We ran r2SCAN+rVV10 on H2 adsorbed on a full inhibitor layer of 1-hexyne (bound by BuCCH → C6H9* + ½ H2; 5.4 per nm²) on clean W(110) surface (1.48 nm² surface unit cell) and found that its smallest adsorbate–substrate H–H separation is 2.18 angstrom and its net Bader charge on the adsorbed molecule is -0.02 e.